First-principles data

Task: estimate the DFT (PBEsol) result for the (110) surface of CoCuAl [F-43m] (7.7 Å film).
Answer: net magnetization 0.48 μ_B/atom

Task: estimate the DFT (PBEsol) result for the (110) surface of VAu4 [I4/m] (13.6 Å film).
Answer: net magnetization 0.45 μ_B/atom